Simulation summary

When Au2Al (γ) is measured, the formation enthalpy is -104.7 kJ/mol. At the PET-OMAD-S (machine-learned potential) level, MoSi2-type Au2Al shows a ΔEf of -0.35 eV/atom.
At the mBEEF level, Au4TiCu (Amm2, #38) ((1+1) SL) (remark: doubtful: it includes the strain energy of another functional's geometry) shows a ΔEf of -0.25 eV/atom.
According to RPA@r2SCAN, TaZrInGa (P4mm) has a ΔEf of -0.24 eV/atom.
At the rVV10 level, Zr2MoWSe8 (Pm, #6) ((2+2) SL) shows a ΔEf of -0.76 eV/atom.
At the r2SCAN level, RhNi3 (I4/mmm, #139) (remark: doubtful: it includes the strain energy of another functional's geometry) shows a ΔEf of 0.00 eV/atom.
According to MACE-MPA-0 (machine-learned potential), Mg2SiGeO6 (C2/m, #12) ((1+1) SL) has a ΔEf of -2.41 eV/atom.
According to r2SCAN+SOC, BaAuGa (Pnma, #62) (remark: doubtful: it includes the strain energy of another functional's geometry) has a ΔEf of -0.65 eV/atom.
At the WC level, NaSrZnBi (F-43m, #216) shows a ΔEf of -0.41 eV/atom.
At the r2SCAN level, MgNbFe2 (Fm-3m, #225) (remark: doubtful) shows a ΔEf of 0.25 eV/atom.
In the lab, NbCo2 (Fd-3m) shows a formation enthalpy of -13.7 kcal/mol (298 K). According to SCAN, C15 NbCo2 (Fd-3m) (remark: doubtful: it includes the strain energy of another functional's geometry) has a ΔEf of -0.04 eV/atom.
According to LDA, PuRh3B2 (P6/mmm, #191) (remark: doubtful: it includes the strain energy of another functional's geometry) has a ΔEf of -0.60 eV/atom.
According to PBEsol, LiMgYAg (F-43m, #216) ((1+1) SL) has a ΔEf of -0.07 eV/atom.
According to BEEF-vdW, CrFeIrPt (Pmm2, #25) ((1+1) SL) (remark: not the ground state; doubtful: it includes the strain energy of another functional's geometry) has a ΔEf of -0.02 eV/atom.
At the PBEsol level, TiNiPt2AlGa (Pmm2, #25) ((1+1) SL) shows a ΔEf of -0.68 eV/atom.
At the MS2 level, BaPb2 (P-3m1) (remark: doubtful: it includes the strain energy of another functional's geometry) shows a ΔEf of -0.53 eV/atom.
At the PET-MAD-S 1.6 (machine-learned potential) level, Ba2AgIrS4 (Amm2, #38) ((2+2) SL) shows a ΔEf of -1.26 eV/atom.
According to r2SCAN, cubic CaNbO3 has a ΔEf of -2.97 eV/atom.
At the HSE06 level, Mg2ZnCdSSe3 (Cm, #8) ((2+2) SL) shows a ΔEf of -1.13 eV/atom.
At the N12 level, TaNb3Co2Ni2 (I4mm, #107) ((1+1) SL) (remark: doubtful: it includes the strain energy of another functional's geometry) shows a ΔEf of -0.15 eV/atom.
According to N12, Ta3Te (Pm-3n, #223) has a ΔEf of -0.04 eV/atom.
At the r2SCAN level, Sr3Ca3Sn2O (P-3m1, #164) ((2+2) SL) shows a ΔEf of -1.14 eV/atom.
At the LDA level, CsCu2Cl2I (P21/m, #11) (remark: doubtful: it includes the strain energy of another functional's geometry) shows a ΔEf of -1.06 eV/atom.
According to mBEEF, TaWN (P4/nmm, #129) (remark: doubtful: it includes the strain energy of another functional's geometry) has a ΔEf of -0.69 eV/atom.
At the HSE06 level, Hf2IrPdSi2 (Pmc21, #26) ((1+1) SL) shows a ΔEf of -1.14 eV/atom.